Q: What does r2SCAN+rVV10 give for the etch step (*N)2(*NH)Ti(NH2) + HF(g) + H2O(g) → (*N)2(*NH)TiF + H2O(g) + NH3(g) (HF replacing NH2, with H2O as the proton's relay; Ti in place of the reacting Si atom) on β-Si3N4(0001) with 6.0 NH2 and 6.0 NH per nm² (1.50 nm² cell)?
A: The product Ti-F bond length (new bond) is 1.82 Å.

Q: What does r2SCAN+rVV10 give for the etch step (*O)3TiF + HF(g) → (*O)2TiF2···*OH (HF adding across the Ti-O back bond; Ti in place of the reacting Si atom) on OH-terminated SiO$_2$(101) (α-cristobalite, single silanols, 4.9 OH nm⁻²) (1.63 nm² cell)?
A: The product Ti-F bond length (new bond) is 1.82 Å and the product O-H bond length (new bond) is 0.97 Å.